* potassium lanthanum selenide (KLaSe<sub>2</sub>) (P6<sub>3</sub>/mmc), temperature: 300: Boltzmann equation in r2SCAN+rVV10 r²SCAN+rVV10 κ<sub>l</sub>,avg at room temperature 4.20 W/(m·K), lattice thermal conductivity along the least conductive direction at room temperature (BTE, r2SCAN) 1.68 W/(m·K), highest-to-lowest directional ratio of lattice thermal conductivity κ<sub>l</sub> at room temperature obtained by solving the BTE with r2SCAN force constants 3.21, average phonon broadening relative to mode frequency at room temperature from the BTE with the r2SCAN functional 1.1 %, r2SCAN BTE coherent share of κ<sub>lat</sub> at room temperature 2 %
* CsK<sub>4</sub>SbTe (P4/mmm), temperature: 300: Boltzmann equation in r2SCAN+rVV10 r²SCAN+rVV10 κ<sub>l</sub>,avg at room temperature 0.65 W/(m·K)
* Mg2PN3 (Cmc21), temperature: 300: Boltzmann equation in r2SCAN+rVV10 r²SCAN+rVV10 κ<sub>l</sub>,avg at room temperature 27.1 W/(m·K), lattice thermal conductivity along the least conductive direction at room temperature (BTE, r2SCAN) 21.84 W/(m·K), highest-to-lowest directional ratio of lattice thermal conductivity κ<sub>l</sub> at room temperature obtained by solving the BTE with r2SCAN force constants 1.40, average phonon broadening relative to mode frequency at room temperature from the BTE with the r2SCAN functional 0.9 %, r2SCAN BTE coherent share of κ<sub>lat</sub> at room temperature 1 %
* intermetallic SrCa<sub>2</sub>Bi<sub>2</sub> (P-3m1), temperature: 300: Boltzmann equation in r2SCAN+rVV10 r²SCAN+rVV10 κ<sub>l</sub>,avg at room temperature 2.58 W/(m·K)
* Ba6(Te2O6)(TeO3)2Br4 (C2/m), temperature: 300: Boltzmann equation in r2SCAN+rVV10 r²SCAN+rVV10 κ<sub>l</sub>,avg at room temperature 0.98 W/(m·K), lattice thermal conductivity along the least conductive direction at room temperature (BTE, r2SCAN) 0.55 W/(m·K), highest-to-lowest directional ratio of lattice thermal conductivity κ<sub>l</sub> at room temperature obtained by solving the BTE with r2SCAN force constants 2.34, average phonon broadening relative to mode frequency at room temperature from the BTE with the r2SCAN functional 3.9 %, r2SCAN BTE coherent share of κ<sub>lat</sub> at room temperature 23 %
* Sr<sub>3</sub>OI<sub>3</sub>Cl (P-1), temperature: 300: Boltzmann equation in r2SCAN+rVV10 r²SCAN+rVV10 κ<sub>l</sub>,avg at room temperature 0.50 W/(m·K), lattice thermal conductivity along the least conductive direction at room temperature (BTE, r2SCAN) 0.38 W/(m·K), highest-to-lowest directional ratio of lattice thermal conductivity κ<sub>l</sub> at room temperature obtained by solving the BTE with r2SCAN force constants 1.56, average phonon broadening relative to mode frequency at room temperature from the BTE with the r2SCAN functional 5.3 %, r2SCAN BTE coherent share of κ<sub>lat</sub> at room temperature 33 %
* α-germanium(II) telluride: Boltzmann equation in r2SCAN+rVV10 r²SCAN+rVV10 κ<sub>l</sub>,avg at room temperature 4.00 W/(m·K), lattice thermal conductivity along the least conductive direction at room temperature (BTE, r2SCAN) 2.77 W/(m·K), r2SCAN BTE coherent share of κ<sub>lat</sub> at room temperature 2 %, average phonon broadening relative to mode frequency at room temperature from the BTE with the r2SCAN functional 1.5 %, highest-to-lowest directional ratio of lattice thermal conductivity κ<sub>l</sub> at room temperature obtained by solving the BTE with r2SCAN force constants 1.66 [experiment: thermal conductivity 4.4 W/(m K)]
* rubidium magnesium bismuth telluride (RbMg<sub>2</sub>BiTe) (I4mm), temperature: 300: Boltzmann equation in r2SCAN+rVV10 r²SCAN+rVV10 κ<sub>l</sub>,avg at room temperature 1.49 W/(m·K)
* cesium nickel antimonide (Cs<sub>2</sub>NiSb<sub>2</sub>) (Cmcm), temperature: 300: Boltzmann equation in r2SCAN+rVV10 r²SCAN+rVV10 κ<sub>l</sub>,avg at room temperature 0.44 W/(m·K), lattice thermal conductivity along the least conductive direction at room temperature (BTE, r2SCAN) 0.30 W/(m·K), highest-to-lowest directional ratio of lattice thermal conductivity κ<sub>l</sub> at room temperature obtained by solving the BTE with r2SCAN force constants 2.03, average phonon broadening relative to mode frequency at room temperature from the BTE with the r2SCAN functional 5.9 %, r2SCAN BTE coherent share of κ<sub>lat</sub> at room temperature 20 %
* Cs4HgP2 (R-3m), temperature: 300: Boltzmann equation in r2SCAN+rVV10 r²SCAN+rVV10 κ<sub>l</sub>,avg at room temperature 0.76 W/(m·K)